Calculated properties

Formula	Symmetry	Theory	Conduction-band density-of-states effective mass [mₑ]	Conduction-band effective DOS at 300 K [cm^-3]	Energy separation between the two lowest conduction bands [eV]	Hole effective mass mp* [mₑ]	mh* (DOS) [mₑ]	Nv at 300 K [cm^-3]
CsRbGeO₃	#12	r2SCAN	0.42	6.9e+18	1.99	14	17	1.7e+21
Cs₃Pb₂F₇	#139	r2SCAN	0.95	2.3e+19	0.00	0.62	1.3	3.5e+19